Calculated properties

(010)-oriented ordered W$_{0.8}$Mo$_{0.2}$ surface [Fmmm], 8.9 Å slab by SevenNet-l3i5 (machine-learned potential) -> surface energy 3.07 J/m²
TiNbCN [P4/mmm], (110) surface, 6.5 Å film by GGA-PBE (remark: doubtful: it includes the strain energy of another functional's geometry) -> surface energy 1.37 J/m²
(001)-oriented rock-salt stannous selenide surface [Fm-3m], 9.0 Å slab by SCAN -> surface energy 0.26 J/m²
(100)-oriented Ir$_{3}$Rh surface [I4/mmm], 7.6 Å slab by PET-MAD-S 1.6 (machine-learned potential) -> surface energy 2.94 J/m²
(010)-oriented TaWMo surface [Fmm2], 11.5 Å slab by LDA (remark: doubtful: it includes the strain energy of another functional's geometry) -> surface energy 3.42 J/m²
(100)-oriented AuTlSe$_{2}$ surface [I-4m2], 5.5 Å slab by r²SCAN+rVV10 (remark: doubtful: it includes the strain energy of another functional's geometry) -> surface energy 0.28 J/m²
(010)-oriented Sc$_{3}$InAlN$_{5}$ surface [Imm2], 9.0 Å slab by PET-OMat-S (machine-learned potential) -> surface energy 0.94 J/m²
Li2AgSb [Cmcm], (100) surface, 4.0 Å film by PBE+D3(BJ) (remark: doubtful: it includes the strain energy of another functional's geometry) -> surface energy 0.73 J/m²
alpha-MoSi2 [I4/mmm], (100) surface, 8.0 Å film by GGA-PBEsol -> surface energy 2.94 J/m²
(010)-oriented TiVO$_{4}$ surface [Cmmm], 6.6 Å slab by SevenNet-0 (machine-learned potential) -> surface energy 0.32 J/m²
(010)-oriented PtPdGeSi surface [P2$_{1}$/m], 3.6 Å slab by GGA-PBE (remark: doubtful: it includes the strain energy of another functional's geometry) -> surface energy 0.90 J/m²
GaInO3 [R-3], (0001) surface, 18.8 Å film by LDA (remark: doubtful: it includes the strain energy of another functional's geometry) -> surface energy 1.42 J/m²